Calculated properties

bare Ru(0001), tris(dimethylamino)silane adsorbed on a full inhibitor layer of (dimethylamino)trimethylsilane (bound by SiMe3(NMe2) → SiC5H14N* + ½ H2; 1.9 per nm²), 1.57 nm² cell, gas at 10 Pa | transition-state theory on rev-vdW-DF2//r²SCAN+rVV10 (remark: not checked against measurements; with estimated vibrations) | base-10 logarithm of the equilibrium fractional coverage of the intact adsorbate at 250 °C, without reactions: -10.3
monoclinic arsenic selenide, Ti interstitial defect | HSE06 (remark: a lower state may be missing; a further charge may be stable; this method missed its lab check) | most positive thermodynamically stable charge state: 3 e | lowest stable defect charge state: -2 e
a Si dangling bond (backed by three N) near the interface of Si3N4 on the polar faces of Al0.25Ga0.75N, 5.1 Å into the amorphous Si3N4 from interface 2, the N face, (000-1), of Al0.25Ga0.75N against Si3N4, total charge 0, reaction: Si• + HF → Si-F + H | HSE06 (remark: one path at one site in one model; a higher saddle may be missing; more than one step, with one saddle converged; not checked against measurements) | reverse energy barrier: 0.63 eV
Ni(PF3)2 adsorbed on Ni/Si-terminated NiSi(111) | rev-vdW-DF2 | net Bader charge of the adsorbate: -0.26 e | work-function difference between the surface with and without the adsorbate, one adsorbate per 1.16 nm²: 0.06 eV | top harmonic vibrational frequency of the adsorbed species: 850 1/cm
gas-phase dissociative ionization e⁻ + BMe3(NMe3) → BMe2(NMe3) + CH3⁺ + 2 e⁻ | ωB97M-V//ωB97X-D3(BJ) (remark: not checked against measurements) | Eth (thermochemical, 0 K): 13.88 eV
AlN (wurtzite), Zn content 8.33% and Ti content 8.33% of cation sites, (0001) film, biaxial strain ε = -2%, one quasi-random cation arrangement in an Al₄₀Zn₄Ti₄N₄₈ cell | r²SCAN+rVV10 (remark: this method missed its lab check) | electronic dielectric constant in the basal plane: 4.67 | ε∞,∥: 5.09
the reaction Al(CH3CH(CH2)CH3)* + H* → Al* + CH3CH(CH3)CH3* on Al-terminated Al3Ta(110) | harmonic transition-state theory on RPBE//rev-vdW-DF2 (remark: a lower minimum lies just before the saddle) | 200 °C forward rate constant per site at unit coverages, log10(k/s⁻¹): -1.6 | 300 °C forward rate constant per site at unit coverages, log10(k/s⁻¹): 1.0 | 400 °C forward rate constant per site at unit coverages, log10(k/s⁻¹): 2.8
bond cleavage in NHNH* yielding NHN* + H* on ε-TaN(10-11) terminated by N atoms | RPBE//rev-vdW-DF2 (remark: not checked against measurements) | reaction energy at infinite separation of the adsorbed species: -0.27 eV
silicon, Ge–vacancy pair, most favourable atomic arrangement for each defect charge | DD-r²SCAN (remark: the spin is unsure) | V_rel (q = 0): -18.5 Å^3 | min. slope of formation energy vs. (001) biaxial tensile strain across orientational variants of the defect, charge 0: 29 meV/% | largest (most positive or least negative) strain derivative of the formation energy among defect orientations, (001) biaxial tension, q = 0: 375 meV/% | minimum ∂E_form/∂ε over orientations, uniaxial tension along [110] with lateral relaxation, charge state 0: 13 meV/% | dE_f/dε for uniaxial stress ∥ [110] (ε > 0 in tension, q = 0, max. over orientations): 177 meV/%
monoclinic zirconium dioxide [P2₁/c, No. 14], F replacing O next to a H interstitial defect, charge +1, spin 1/2, on the O site with 3 Zr at a mean 2.09 Å, about C1 symmetry, nucleus: H with 1 O at 0.97 Å and 1 Zr at 2.48 Å, part of the defect, 2.58 Å from the atom with the most spin | DD-PBE0 on HSE06 geometries (remark: this charge is never the stable one) | ¹H isotropic hyperfine coupling constant: 25.8 MHz | ¹H anisotropic hyperfine constant b (A∥ = a + 2b): 2.26 MHz | Voronoi atomic spin population ρ: 0.014 electrons
reaction MoHCp(CO)3(g) → Mo(s) + 5/2 C2H2(g) + 3 CO(g) + 1/2 H2(g) | ωB97M-V with measured sublimation enthalpies (remark: this method missed its lab check) | enthalpy change of the reaction at 298 K: 5.77 eV
N(CH₃)₂-covered Mo/Si-terminated tetragonal MoSi₂(110), supercell area of 1.25 nm² | rev-vdW-DF2 (remark: not checked against measurements) | mean formation energy per adsorbate at 0.8 per nm², referenced to CH₄(g), NH₃(g) and H₂(g): 1.07 eV | mean formation energy per adsorbate at 1.6 per nm², referenced to CH₄(g), NH₃(g) and H₂(g): 1.14 eV | mean formation energy per adsorbate at 2.4 per nm², referenced to CH₄(g), NH₃(g) and H₂(g): 1.11 eV | mean formation energy per adsorbate at 3.2 per nm², referenced to CH₄(g), NH₃(g) and H₂(g): 1.13 eV | mean formation energy per adsorbate at 4.0 per nm², referenced to CH₄(g), NH₃(g) and H₂(g): 1.24 eV | mean formation energy per adsorbate at 4.8 per nm², referenced to CH₄(g), NH₃(g) and H₂(g): 1.36 eV
an interstitial O2 molecule in amorphous InGaZnO4, at a site beside a void where it rests at charge 0 as a triplet O2 molecule, with O bonded to no metal, and O bonded to Zn at 2.25 Å, Fermi level at the conduction band minimum, against O2 gas | r²SCAN (remark: a learned potential made the glass; not checked against measurements, and a related check on crystals missed; without dispersion; one site in one model) | formation energy of the defect in the 0 charge state: 1.12 eV | formation energy of the defect in the -1 charge state: 0.59 eV | formation energy of the defect in the -2 charge state: 0.42 eV
Si-H-terminated α-cristobalite SiO₂(101) (4.9 groups/nm²), reaction aniline → NHPh* + H* (by N-H scission, opening one of the surface's Si-O bonds), surface cell area 1.63 nm² | HSE06-D3(BJ)//r²SCAN+rVV10 (remark: r2SCAN+rVV10 missed its lab check on barriers) | ΔE‡ (from the adsorbed state): 1.98 eV | apparent activation energy relative to the separated reactants: 1.43 eV
single substitutional Al impurity in the surface plane of Nb(110) | rev-vdW-DF2 | vertical offset of Al above the highest atoms of the clean substrate: 0.03 angstrom | off-site relaxation distance of aluminum: 0.03 angstrom | Al–Nb NN distance: 2.83 angstrom | Bader net atomic charge Q(Al): -0.16 e | Δr_max (host atoms): 0.11 angstrom
H interstitial (H_i) near the interface, nitrided SiO₂ on 4H-SiC polar faces, 1.1 Å into the amorphous SiO2 from interface 1, the Si face, (0001), of 4H-SiC against nitrided SiO2, bonded to 1 C at charge +2, bonded to 1 Si at charge -1, Fermi level at the VBM of 4H-SiC, against H2 molecules | r²SCAN (remark: one site in one model; not checked against measurements) | formation energy, charge state +1: -1.92 eV | formation energy, charge state 0: -0.55 eV | formation energy, charge state -1: 1.14 eV
monoclinic hafnia, Hf monovacancy, charge -3, spin 1/2, about C1 symmetry, nucleus: O with 4 Hf at 2.17 to 2.29 Å and 1 O at 2.20 Å, 2.2 Å from the atom with the most spin | HSE06 (remark: this charge is never the stable one) | principal component of A(¹⁷O) with the smallest absolute value: -25.8 MHz | ¹⁷O principal hyperfine coupling constant (middle by magnitude): -26.3 MHz | ¹⁷O HFC principal value Aii (greatest in magnitude): -125 MHz | core spin-polarisation contribution to A_iso(¹⁷O): 27.7 MHz
the gas-phase protolysis MoOF4 + HN(CH3)2 → MoO(N(CH3)2)F3 + HF | r²SCAN-D4//ωB97X-D3(BJ) (remark: the same calculation in ωB97M-V missed its lab check on activation energies) | activation enthalpy at 298 K relative to the separated reactants on the singlet surface: 17.7 kJ mol⁻¹
clean β-Si₃N₄(0001) slab, surface N atom (bonded to 2 Si, and to Hf of the adsorbate; 0.4 Å below the adsorbate-free surface's top heavy atom; one of 3 alike) beside the adsorbed product of the step HfCl4 → HfCl3* + Cl*, coverage = 0.67/nm2 | r²SCAN ΔSCF on r²SCAN+rVV10 geometries (remark: its lab check passed, but had no case like this; the surface is metastable, as it has a lower form; the product may have lower forms) | N 1s core ionization energy (relative to the vacuum level of the surface with no adsorbate, calibrated using one experimental peak): 402.74 eV | N 1s chemical shift referenced to the substrate's own N 1s line: 0.11 eV | initial-state component of the N 1s binding energy shift with respect to the substrate line: 0.39 eV | core-hole screening contribution to the N 1s BE shift relative to the substrate signal: -0.28 eV
gaseous Ge(O)H2, name: dihydridooxogermanium | PBE0-D3(BJ)//ωB97X-D3(BJ) (remark: not checked against measurements; the ion is at best metastable) | adiabatic ionization energy: 9.68 eV
niobium arsenide [I4₁md, No. 109], free-standing [110] nanowire (d = 1.29 nm), 36-atom Nb₁₈As₁₈ repeat unit | RPBE on rescaled r²SCAN geometries (remark: partly reconstructed from the ideal cut) | DOS at EF: 0.508 states/(eV atom)
CO adsorbed on bare α-Al2O3(0001), coverage 0.73 per nm², intact | RPBE-D3//r²SCAN+rVV10 | adsorption energy, defined as E(adsorbate/surface) − E(surface) − E(free adsorbate): -0.63 eV
fourth intermediate in the aqueous cleavage of the Si-O bond of Si(OSiH3)2(OH)-OH (a cluster model of SiO2) by HF with H3O⁺, 3 further explicit waters, etchant at 1 mol/L, its parts already together, associative path; at this point: adduct | ωB97M-V/SMD//B3LYP-D4 | Wiberg bond index of the Si–O bond to the leaving group: 0.40 | IAO partial charge of the central Si: 1.93 e | leaving O atom charge (IAO): -0.70 e | WBI of the newly formed Si–F bond: 0.51
titanium–tellurium neutral-atom pair in isolation, spin-polarized (unrestricted), lowest state found | scalar-relativistic r²SCAN | ⟨S²⟩ at 0.6 Å: 0.00 | ⟨S²⟩ at 0.7 Å: 0.00 | ⟨S²⟩ at 0.8 Å: 0.00 | ⟨S²⟩ at 0.9 Å: 0.00 | ⟨S²⟩ at 1 Å: 0.00 | ⟨S²⟩ at 1.1 Å: 6.03
dissociative electron attachment to gas-phase CoO(OH)₂ producing CoO(OH)⁻ and OH | CCSD(T)//ωB97X-D3(BJ) (remark: not checked against measurements; some of this molecule's thresholds have a large triples correction) | Eth (thermochemical, 0 K): 0.06 eV
BiScO₃ in its ilmenite form, space group R-3, zero stress | HSE06 on r²SCAN+rVV10 geometries (remark: not checked against measurements; the ilmenite-type cell's phonons weren't tested) | calculated band gap: 4.0 eV
alpha-aluminium fluoride [R-3c, No. 167], La replacing Al | HSE06 (remark: a further charge may be stable; the carriers may be the host's own; a charge may not be stable) | most positive thermodynamically stable charge state: 2 e
a Ga dangling bond (backed by three N) near the interface of HfO2 on GaN(0001), 0.7 Å into the GaN from interface 1, the Ga face, (0001), of GaN against HfO2, total charge 0, reaction: Ga• + H2 → Ga-H + H | LC-ωPBE (remark: one path at one site in one model; the released atom ends up bonded, not free; a doubtful saddle; no saddle lies above both ends; not checked against measurements) | Ea,fwd: 0.73 eV
a-InZnO (In:Zn = 1:3), In atom (bonded to 5 O at 2.02 to 2.56 Å), quenched structure 4, no defects | r²SCAN with semicore states (remark: such values missed their lab check, which had only other elements; a learned potential made the glass) | nuclear quadrupole interaction constant C_Q(¹¹⁵In): -261 MHz
Ga₂Se₃ monolayer in the α-In₂Se₃ structural family, at +1% biaxial strain, in a form that is polar, but stacked as AbBaC, on the polar form's lattice | r²SCAN (remark: not checked against measurements) | ΔE_tot w.r.t. the polar polymorph: 5.89 meV per 5-atom cell
amorphous In-Ga-Zn oxide (In:Ga:Zn = 1:3:2), Zn atom (neighbours O at 1.96, 1.96, 1.98 and 2.10 Å; H at 1.79 Å; nearest metal Zn at 2.96 Å; 1.79 Å from the defect) at interstitial H (charge 0; as H on metal; nearest metals Zn at 1.8 Å, Ga at 1.9 Å, Ga at 2.8 Å, Ga at 2.8 Å and Zn at 3.1 Å) | r²SCAN (remark: a learned potential made the glass; the isotropic part lacks core polarization; this form is never the stable one in HSE06) | contact hyperfine coupling to the Zn-67 nucleus: -50.0 MHz | ⁶⁷Zn hyperfine coupling Axx (smallest-magnitude principal value): -40.7 MHz | intermediate-magnitude principal component of the zinc-67 hyperfine interaction: -44.1 MHz | principal ⁶⁷Zn hyperfine coupling constant of largest magnitude: -65.1 MHz
regular Al-O bond near the interface of Al2O3 on As-terminated In0.5Ga0.5As(001), 1.0 Å into the amorphous Al2O3 from interface 1, the upper As-terminated (001) face of In0.5Ga0.5As against Al2O3, total charge 0, reaction: Al-O + H2O → Al-OH + H-O | HSE06 + transition-state theory with a kT/h prefactor (remark: one path at one site in one model; the bonds that change differ from those named; not checked against measurements) | log10(k_rev/s⁻¹) with zero-point energy correction at 125 °C: -19.6 | log10(k_rev/s⁻¹) with zero-point energy correction at 400 °C: -6.1